{"formula": "intermetallic SrAu2Sn2", "sg": "I4/mmm", "xc": "r2SCAN", "permittivity at 633 nm (ε1)": -11, "permittivity at 633 nm (ε2)": 8.5}
{"formula": "Ru3Ir5", "sg": "Cmmm", "xc": "r2SCAN", "permittivity at 633 nm (ε1)": -24, "permittivity at 633 nm (ε2)": 43}
{"formula": "intermetallic Ti3RhGa2", "sg": "P4/mmm", "xc": "r2SCAN", "permittivity at 633 nm (ε1)": 3.1, "permittivity at 633 nm (ε2)": 23}
{"formula": "intermetallic SrMg3In2", "sg": "C2/m", "xc": "r2SCAN", "permittivity at 633 nm (ε1)": -5.1, "permittivity at 633 nm (ε2)": 23}
{"formula": "intermetallic La8RhAg2", "sg": "C2/m", "xc": "r2SCAN", "permittivity at 633 nm (ε1)": -11, "permittivity at 633 nm (ε2)": 19}
{"formula": "intermetallic Ti6Pt7Ga16", "sg": "Fm-3m", "xc": "r2SCAN", "permittivity at 633 nm (ε1)": 4.9, "permittivity at 633 nm (ε2)": 30}
{"formula": "scandium iridium germanide Sc2IrGe2", "sg": "C2/m", "xc": "r2SCAN", "permittivity at 633 nm (ε1)": 8.7, "permittivity at 633 nm (ε2)": 18}
{"formula": "mercury tantalum fluoride Hg2TaF6", "sg": "Cmmm", "xc": "r2SCAN+rVV10", "permittivity at 633 nm (ε1)": 0.26, "permittivity at 633 nm (ε2)": 0.15}
{"formula": "intermetallic Ag3In", "sg": "Pmm2", "xc": "r2SCAN", "permittivity at 633 nm (ε1)": -20, "permittivity at 633 nm (ε2)": 13}
{"formula": "intermetallic Y5AgAl2", "sg": "I4/mcm", "xc": "r2SCAN", "permittivity at 633 nm (ε1)": -8.2, "permittivity at 633 nm (ε2)": 9.9}
{"formula": "SrPd3", "sg": "R-3m", "xc": "r2SCAN", "permittivity at 633 nm (ε1)": -3.5, "permittivity at 633 nm (ε2)": 20}
{"formula": "intermetallic Ta6RhPt", "sg": "Pm-3", "xc": "r2SCAN", "permittivity at 633 nm (ε1)": 1.3, "permittivity at 633 nm (ε2)": 38}
{"formula": "Pd5Pt4Ga4", "sg": "I4/m", "xc": "r2SCAN", "permittivity at 633 nm (ε1)": -6.3, "permittivity at 633 nm (ε2)": 18}
{"formula": "TiPt2Ga2", "sg": "Pmmn", "xc": "r2SCAN", "permittivity at 633 nm (ε1)": 5.2, "permittivity at 633 nm (ε2)": 22}
{"formula": "intermetallic SrCaPd", "sg": "P2_1/c", "xc": "r2SCAN", "permittivity at 633 nm (ε1)": -7.0, "permittivity at 633 nm (ε2)": 7.8}
{"formula": "intermetallic La2Ni2Ru", "sg": "C2/c", "xc": "r2SCAN", "permittivity at 633 nm (ε1)": 3.4, "permittivity at 633 nm (ε2)": 29}
{"formula": "Sc6Ni5Sn", "sg": "Cmmm", "xc": "r2SCAN", "permittivity at 633 nm (ε1)": 3.6, "permittivity at 633 nm (ε2)": 9.3}
{"formula": "intermetallic Ti4RhIr3", "sg": "I4/mmm", "xc": "r2SCAN", "permittivity at 633 nm (ε1)": 14, "permittivity at 633 nm (ε2)": 26}
{"formula": "intermetallic NbRh5", "sg": "Cmmm", "xc": "r2SCAN", "permittivity at 633 nm (ε1)": -13, "permittivity at 633 nm (ε2)": 39}
{"formula": "YPd6Zn5", "sg": "Cmmm", "xc": "r2SCAN", "permittivity at 633 nm (ε1)": -6.2, "permittivity at 633 nm (ε2)": 15}
{"formula": "magnesium palladium boride MgPd3B", "sg": "Cm", "xc": "r2SCAN", "permittivity at 633 nm (ε1)": -2.8, "permittivity at 633 nm (ε2)": 13}
{"formula": "intermetallic LiZn13", "sg": "Fm-3c", "xc": "r2SCAN", "permittivity at 633 nm (ε1)": -17, "permittivity at 633 nm (ε2)": 40}
{"formula": "Hf4C2AsTe", "sg": "P-6m2", "xc": "r2SCAN", "permittivity at 633 nm (ε1)": 0.50, "permittivity at 633 nm (ε2)": 17}
{"formula": "copper gold germanide Cu4Au3Ge", "sg": "P4/mmm", "xc": "r2SCAN", "permittivity at 633 nm (ε1)": -15, "permittivity at 633 nm (ε2)": 11}